Simulation summary

Within DFT (r2SCAN), the 119Sn Mössbauer spectrum of SnPdNb2 (space group Immm, no. 71) is found to have an isomer shift at Sn nuclei (CaSnO3 or SnO2 standard) of 1.44 mm/s, a quadrupole splitting (QS) at the Sn site of 1.04 mm/s, a main component Vzz of the EFG tensor at Sn of -12.5 ×10²¹ V/m² and a ηQ(Sn) of 0.19.

The 119Sn Mössbauer spectrum of SnAl5Ca2Sr3 (space group P-6m2, no. 187) was studied in DFT (r2SCAN), where its isomer shift at Sn nuclei (CaSnO3 or SnO2 standard) equals 2.00 mm/s, its quadrupole splitting (QS) at the Sn site equals -0.13 mm/s, its main component Vzz of the EFG tensor at Sn equals 1.60 ×10²¹ V/m² and its ηQ(Sn) equals 0.00.

The 119Sn Mössbauer spectrum of Sn2Pd4Ti3 (space group P-3m1, no. 164) was studied in DFT (r2SCAN), where its isomer shift at Sn nuclei (CaSnO3 or SnO2 standard) equals 1.34 mm/s, its quadrupole splitting (QS) at the Sn site equals 0.44 mm/s, its main component Vzz of the EFG tensor at Sn equals -5.33 ×10²¹ V/m² and its ηQ(Sn) equals 0.00.

Within r²SCAN+rVV10, the 119Sn Mössbauer spectrum of SnLa4As2S (space group P2/m, no. 10) is found to have an isomer shift at Sn nuclei (CaSnO3 or SnO2 standard) of 2.09 mm/s, a quadrupole splitting (QS) at the Sn site of -0.51 mm/s, a main component Vzz of the EFG tensor at Sn of 6.12 ×10²¹ V/m² and a ηQ(Sn) of 0.24.

Within DFT (r2SCAN), the 119Sn Mössbauer spectrum of LaMg5Sn2 (space group Immm) is found to have an isomer shift at Sn nuclei (CaSnO3 or SnO2 standard) of 1.93 mm/s, a quadrupole splitting (QS) at the Sn site of -0.55 mm/s, a main component Vzz of the EFG tensor at Sn of 6.38 ×10²¹ V/m² and a ηQ(Sn) of 0.46.

The 119Sn Mössbauer spectrum of SnIn2S4 (space group Pnma, no. 62) was studied in DFT (r2SCAN), where its isomer shift at Sn nuclei (CaSnO3 or SnO2 standard) equals 3.66 mm/s, its quadrupole splitting (QS) at the Sn site equals 1.07 mm/s, its main component Vzz of the EFG tensor at Sn equals -11.7 ×10²¹ V/m² and its ηQ(Sn) equals 0.83.

Within DFT (r2SCAN), the 119Sn Mössbauer spectrum of SnPd5Sb (space group P4/mmm, no. 123) is found to have an isomer shift at Sn nuclei (CaSnO3 or SnO2 standard) of 1.57 mm/s, a quadrupole splitting (QS) at the Sn site of 0.17 mm/s, a main component Vzz of the EFG tensor at Sn of -2.08 ×10²¹ V/m² and a ηQ(Sn) of 0.00.

The 119Sn Mössbauer spectrum of C8H24FeN2Se10Sn4 (space group I-4, no. 82) was studied in r²SCAN+rVV10, where its isomer shift at Sn nuclei (CaSnO3 or SnO2 standard) equals 1.62 mm/s, its quadrupole splitting (QS) at the Sn site equals 0.59 mm/s, its main component Vzz of the EFG tensor at Sn equals -6.96 ×10²¹ V/m² and its ηQ(Sn) equals 0.29.